Q: What does r²SCAN give for the lanthanum bismuth telluride La4BiTe3 [I4/mmm, #139]?
A: The crystallographic density D_x is 6.82 g/cc, the energy relative to competing phases is 0 meV atom⁻¹, the cohesive energy (E_coh) is 4.82 eV/atom and the total DOS at the Fermi energy is 0.59 per eV per atom.

Task: estimate the Boltzmann equation in r2SCAN result for Y4GeS3 [R-3m, #166] (temperature: 300) (remark: without scattering by electrons; metallic, and in good metals electrons carry most of the heat; the lattice part leaves out scattering by electrons, so may be too high).
Answer: orientation-averaged phonon thermal conductivity at 300 K from r²SCAN Boltzmann transport calculations 9.96 W/(m·K), minimum over directions of the lattice thermal conductivity κ_l at 300 K from r2SCAN Boltzmann transport 7.43 W/(m·K) and max-to-min anisotropy ratio of the phonon thermal conductivity at 300 K from r²SCAN BTE calculations 1.51

Q: What does HSE06+D3 give for ScGeSe3 [R-3, #148]?
A: The volume per atom is 23.5 Å³ per atom.

Q: What does r²SCAN give for Fe4Al3 [P1]?
A: The bulk modulus K is 134 GPa.

Task: estimate the r2SCAN+rVV10 result for the gallium aluminum antimonide GaAl4Sb5 [Imm2, #44].
Answer: net magnetization 0.00 μB per atom

Task: estimate the r²SCAN result for CaNd2Ta2N6 [I4/mmm] (remark: 4f moments left out).
Answer: net magnetization 0.00 μB per atom

Task: estimate the r²SCAN result for a (211)-oriented surface of Tb-Rh-Ga compound Tb2Rh3Ga5 [Ibam, #72].
Answer: workfunction 3.99 eV

Task: estimate the r²SCAN result for a (011)-oriented surface of copper vanadium oxide Cu3V2O8 [P-1, #2].
Answer: surface energy σ 0.68 J/m^2